* tetragonal LaFe$_2$C$_2$ (I4/mmm), +3% biaxial strain in the (001) plane: HSE06 hybrid DFT (remark: without LO-TO splitting) highest Γ-point phonon frequency 583 cm-1
* Sc2SeO (R-3m): MACE-MPA-0 (machine-learned potential) (remark: without LO-TO splitting) highest Γ-point phonon frequency 259 cm-1
* monoclinic TlAlSSe (Pm): PET-MAD-S 1.6+D3(BJ) (machine-learned potential) (remark: without LO-TO splitting) highest Γ-point phonon frequency 443 cm-1
* C54 titanium digermanide (Fddd), -0.5% uniaxial strain along [001]: HSE06 hybrid DFT (remark: without LO-TO splitting) highest Γ-point phonon frequency 329 cm-1
* SrPtZnAl2 (I4mm): DFT (PBEsol) (remark: without LO-TO splitting) highest Γ-point phonon frequency 301 cm-1
* orthorhombic TiCoZn (Cmcm): HSE06 hybrid DFT (remark: without LO-TO splitting) highest Γ-point phonon frequency 312 cm-1
* tetragonal Ba$_2$TaO$_4$ (I4/mmm), at 2 GPa: optB88-vdW (remark: without LO-TO splitting) highest Γ-point phonon frequency 563 cm-1
* monoclinic Ag$_2$Al$_2$Se$_3$Te (C2): DFT (PBEsol) (remark: without LO-TO splitting) highest Γ-point phonon frequency 348 cm-1